Simulation summary

With TM, we obtain for MgZrIrIn [F-43m, no. 216] (uniaxial strain ∥ [110]: -1.5%) a strain energy of 1.896 meV/atom and a σ (uniaxial, tension positive) of -2.141 GPa.
With HSE06, we obtain for CdPt5P [P4/mmm, no. 123] a cell volume per atom of 15.6 Å³ per atom.
Calculations on LiTiIrSi [F-43m, no. 216] with r²SCAN yield an orientationally averaged electronic relative permittivity εr,∞ of 16.54, a static refractive index n(0) averaged over directions of 4.067 and a birefringence Δn (ne − no) of 0.000.
With r²SCAN, we obtain for LiAlS2 [I-42d, no. 122] a cell volume per atom of 19.8 Å³ per atom.
With LDA, we obtain for ZnGeO3 [Amm2, no. 38] (uniaxial strain ∥ [010]: +3%) a strain energy of 8.138 meV/atom and a σ (uniaxial, tension positive) of 6.451 GPa.
With HSE03, we obtain for TiAlH6 [R-3, no. 148] (cell parameters taken from CrAlH6) (remark: doubtful: the run may have ended in a false, metastable or unconverged electronic or spin state) an electronic DOS in a window of about ±0.2 eV centered on the Fermi energy of 0.285 states/eV per atom.
With PET-MAD-S 1.6 (machine-learned potential), we obtain for SbAsV2O8 [P2] a cell volume per atom of 16.1 Å³ per atom.
Calculations on Sc2HfN [Immm, no. 71] ((001) in-plane biaxial strain of +2.4%, no out-of-plane cell relaxation) with r²SCAN (remark: without LO-TO splitting) yield a highest-frequency Γ mode without LO–TO splitting of 482 cm^-1.